Within PBEsol, the band of the wag of GeH2 bonded to Ge and Si (mixed with the twist of GeH2 bonded to Ge and Si; bend of SiH bonded to three Si; one mode per cell) at the reacting site after the step Ge2H6(g) → Ge2H5* + H* (at the two atoms of one dimer (bare Si and bare Si)) on Si(001)-2×1 with adsorbed H on all spectator sites (2.4 nm² surface cell) (remark: not checked against measurements; the product may have lower forms) is found to have an infrared intensity (per cell, field normal to the surface) of 18 km/mol.
The band of the antisymmetric Si-O stretch of O bonded to two Si (one mode per cell) at the reacting site before the step O-SiMe3* + ZnEt2 → O-ZnEt* + SiMe3Et (earlier: SiMe3(NMe2) binds at O-H and loses NMe2 as HNMe2) on (101) surface of α-cristobalite SiO₂ with 4.9 Q³ silanols/nm² (1.6 nm² surface cell) was studied in PBEsol (remark: not checked against measurements), where its infrared intensity (per cell, field normal to the surface) equals 310 km/mol.
Within PBEsol, the band of the Rh-C stretch of CH3 bonded to Al and Rh (one mode per cell) at the reacting site before the step Cl* + AlMe2* → AlMe2Cl (earlier: AlMe2Cl monomer dissociates at its bond to Cl) on pristine Rh(111) (1.0 nm² surface cell) (remark: not checked against measurements) is found to have an infrared intensity (per cell, field normal to the surface) of 1.0 km/mol.
The band of the wag of NH2 bonded to two Mo (one mode per cell) at the reacting site after the step NH3 → NH2* + H* (NH3 dissociates at a bond to H) on half a monolayer of O in threefold-hollow sites on Mo(110), 2×1 (1.1 nm² surface cell) was studied in rev-vdW-DF2 (remark: not checked against measurements; the product may have lower forms), where its infrared intensity (per cell, field normal to the surface) equals 0.0 km/mol.
The band of the N-C stretch of CH3 bonded to N (mixed with the C-C stretch of CH3 bonded to C; the lower in wavenumber of 2 such; one mode per cell) at the reacting site after the step Hf(NEtMe)4 → Hf(NEtMe)3* + NEtMe* on bare β-Si3N4(0001) (1.5 nm² cell) was studied in PBEsol (remark: not checked against measurements; the product may have lower forms), where its infrared intensity (per cell, field normal to the surface) equals 9.6 km/mol.
Within r2SCAN+rVV10, the band of the C-H stretch of CH3 bonded to Ru and Si (the 2nd highest in wavenumber of 3 such; one mode per cell) at the reacting site before the step Cl* + SiMe3* → SiMe3Cl (earlier: SiMe3Cl dissociates at its bond to Cl) on pristine Ru(0001) (1.0 nm² surface cell) (remark: not checked against measurements) is found to have an infrared intensity (per cell, field normal to the surface) of 0.2 km/mol.
Within r2SCAN+rVV10, the band of the O-H stretch of OH bonded to Al and In (one mode per cell) at the reacting site after the step O-H* + AlMe3 → O-AlMe2* + CH4 on a-InGaZnO₄ (6.9 OH/nm²) (1.2 nm² surface cell) (remark: not checked against measurements; one small patch, and a learned potential made the glass; the product may have lower forms) is found to have an infrared intensity (per cell, field normal to the surface) of 19 km/mol.
Within rev-vdW-DF2, the band of the bend of OH bonded to two Hf (the lower in wavenumber of 2 such; 3 modes per cell) at the reacting site before the step N-H* + HfCl4 → N-HfCl3* + HCl on aminated m-HfO₂(001) (bridging NH₂: 3.8 nm⁻², bridging OH: 3.8 nm⁻²) (1.1 nm² surface cell) (remark: not checked against measurements) is found to have an infrared intensity (per cell, field normal to the surface) of 42 km/mol.
The band of the antisymmetric deformation of CH3 bonded to N (4 modes per cell) at the reacting site after the step SiMe3(NMe2) → SiMe3* + NMe2* on clean p(2×2)-reconstructed Ge(100) surface with asymmetric dimers (1.3 nm² surface cell) was studied in PBEsol (remark: not checked against measurements; the product may have lower forms), where its infrared intensity (per cell, field normal to the surface) equals 5.7 km/mol.
Within PBEsol, the band of the antisymmetric C-H stretch of CH3 bonded to C (the higher in wavenumber of 2 such; one mode per cell) at the reacting site after the step EtSH → SEt* + H* (EtSH dissociates at a bond to H) on pristine Cu(111) (0.9 nm² surface cell) (remark: not checked against measurements; the product may have lower forms) is found to have an infrared intensity (per cell, field normal to the surface) of 0.2 km/mol.